TASK run on MgSc2SiN4 (space group I-42m), at the lattice parameters of MgGa2SiN4 finished: CBM effective mass = 0.72 m0
vdW-DF2 run on Mg3Cd2HgTe6 (space group Cm), [100] axis strained by +3%, remaining dimensions unchanged finished: CBM effective mass = 0.09 m0
TM run on Na3NbSe2Te2 (space group Fmm2) finished: CBM effective mass = 0.91 m0
GLLB-SC run on Hf2CN4 (space group P-3m1), +1% isotropic strain within the (0001) plane finished: CBM effective mass = 0.91 m0
HSE06 run on ScF3 (space group P63/mmc) finished: CBM effective mass = 3.42 m0
mTASK run on C6H4N2O (space group P21/c), at p = 2 GPa (remark: doubtful) finished: CBM effective mass = 4.49 m0
r2SCAN+rVV10 run on montroydite (mercury(II) oxide) (space group Pnma) finished: CBM effective mass = 1.11 m0
mBJ run on SrMg2O3 (space group Immm), at the lattice parameters of BaMg2O3 finished: CBM effective mass = 0.47 m0
PBEsol run on Pb2Hg2ZnSe5 (space group I-4m2) (remark: doubtful) finished: CBM effective mass = 0.27 m0
revTPSS run on HfZrGe2O8 (space group C2/m) finished: CBM effective mass = 0.35 m0
HSE06 run on tin disulfide (SnS2) (space group Fd-3m), at p = 2 GPa finished: CBM effective mass = 0.39 m0
r2SCAN+rVV10 run on Ge5H10N2Te2 (space group C2/c), at 6 GPa finished: CBM effective mass = 0.66 m0
r²SCAN run on thortveitite-type magnesium pyroarsenate, -1% axial strain in the [010] direction finished: CBM effective mass = 0.42 m0
LDA run on Al2TeO6 (space group P-31m), +1.5% isotropic strain within the (11-20) plane finished: CBM effective mass = 0.31 m0
vdW-DF3-opt2 run on CaGeSe2 (space group Fd-3m) finished: CBM effective mass = 0.26 m0
r2SCAN+D3(BJ) run on C2N2S (space group Pbca), (100) biaxial strain, ε∥ = +3%, ε⊥ = 0 finished: CBM effective mass = 1.77 m0